Calculated properties

B3LYP predicts that monoclinic Bi₂O₇Si₂ [C2/m, No. 12] has a cell volume per atom of 14.3 Å3/atom.
r²SCAN predicts that Ba4Sc2Hf2O11 [C2] has a cell volume per atom of 15.4 Å3/atom.